Simulation summary

Within GFN1-xTB (tight binding), ordered Sn0.25Si0.75C [Amm2] (-0.8% uniaxial strain along [100]) is found to have an effective mass of electrons of 0.42 m₀. MgZn5O6 [P3m1] (-1% biaxial strain in the (0001) plane) was studied in PBEsol (remark: doubtful: the differences between the cells may be largely numerical noise or rounding), where its effective mass of electrons equals 0.17 m₀. Within PBEsol+D3, 4H-silicon carbide (+3% biaxial strain in the (0001) plane, other dimensions held) is found to have an effective mass of electrons of 0.33 m₀. When unstrained SiC (4H, P63mc) is measured, the electron mass is 0.36 m_e (300 K). Within PBEsol, ZnGe2O5 [P-1] is found to have an effective mass of electrons of 0.25 m₀. Within PBEsol, Sc2In2GaN5 [Cm] (+4.5% shear strain between [100] and [010]) is found to have an effective mass of electrons of 0.20 m₀. Within LDA, ordered Ta0.5Nb0.5N [C2] (-3.6% uniaxial strain along [100]) (remark: doubtful: the gap is so narrow that the bands may be inverted) is found to have an effective mass of electrons of 0.47 m₀. magnesium metastannate [R32] was studied in PBE+D3, where its effective mass of electrons equals 0.25 m₀. orthorhombic germanium monoselenide (+0.75% uniaxial strain along [001]) was studied in LDA (remark: doubtful: it relaxed to a cell whose proportions differ from the given one's by over 8%), where its effective mass of electrons equals 0.17 m₀. SnSiSe4 [C2] (-4.5% biaxial strain in the (010) plane, other dimensions held) was studied in PBE, where its effective mass of electrons equals 0.40 m₀. Ba2SrTi3O9 [Pmm2] was studied in PBE (remark: doubtful: the cell's symmetry or starting geometry may have kept it from a lower structure), where its effective mass of electrons equals 0.65 m₀. Within r²SCAN+D3(BJ), SiH [P-3m1] (-3% biaxial strain in the (0001) plane, other dimensions held) is found to have an effective mass of electrons of 0.30 m₀. BaPbZr2O6 [I-42m] was studied in SCAN (remark: doubtful), where its effective mass of electrons equals 0.47 m₀. Ca2TiPbO6 [Fm-3m] was studied in WC, where its effective mass of electrons equals 0.37 m₀. ordered ZnSn0.5Si0.5O3 [R3] (+2% biaxial strain in the (0001) plane) was studied in optB88-vdW, where its effective mass of electrons equals 0.23 m₀. Y2Sc3In2N7 [R3m] was studied in PBEsol, where its effective mass of electrons equals 0.43 m₀. Al3B4N7 [Cm] (at 2 GPa) was studied in r²SCAN+rVV10, where its effective mass of electrons equals 0.56 m₀. Ga3Al3NAs5 [Pmm2] (+1.6% biaxial strain in the (001) plane, other dimensions held) was studied in optB88-vdW, where its effective mass of electrons equals 0.05 m₀. Within LDA, Rb2TeCl3I3 [R3m] is found to have an effective mass of electrons of 0.45 m₀. Within LDA, cubic potassium hexachlorotellurate [Fm-3m] (at 2 GPa) is found to have an effective mass of electrons of 0.37 m₀. AuHO [Aem2] was studied in r²SCAN+D3(BJ), where its effective mass of electrons equals 0.72 m₀. ordered Na0.5Li0.5NbO3 [R3] (-3.6% biaxial strain in the (0001) plane, other dimensions held) was studied in PBEsol (remark: doubtful), where its effective mass of electrons equals 1.59 m₀. Within revPBE+D3, an atomically thin sheet of SnSb2Te4 (+3% biaxial strain in its plane) is found to have an effective mass of electrons of 0.11 m₀. Within PBE, InCu7O4 [C2/m] is found to have an effective mass of electrons of 0.21 m₀. clinocervantite (diantimony tetroxide) (+1.6% uniaxial strain along [001]) was studied in PBEsol+D3(BJ), where its effective mass of electrons equals 0.77 m₀. ordered Sc0.25In0.25Al0.5N [P3m1] was studied in PBE, where its effective mass of electrons equals 0.29 m₀. Within optB88-vdW, BiSbSe2Te [R3m] is found to have an effective mass of electrons of 0.12 m₀. NaCuCl2 [R-3m] was studied in LDA, where its effective mass of electrons equals 0.31 m₀. Within PBEsol, Mg4HfSnO8 [C2/m] is found to have an effective mass of electrons of 0.36 m₀. Within PBEsol+U, ScCu2GaO4 [P-3m1] (+1.5% biaxial strain in the (0001) plane) is found to have an effective mass of electrons of 0.42 m₀. AlGa2P3 [I-4m2] (+1% biaxial strain in the (001) plane) was studied in PBEsol, where its effective mass of electrons equals 0.37 m₀. SnGe3Se4 [Pm] (-1.2% uniaxial strain along [010]) was studied in LDA (remark: doubtful), where its effective mass of electrons equals 0.21 m₀. In5Al3N8 [P3m1] (on the lattice of Ga5Al3N8) was studied in r²SCAN, where its effective mass of electrons equals 0.22 m₀.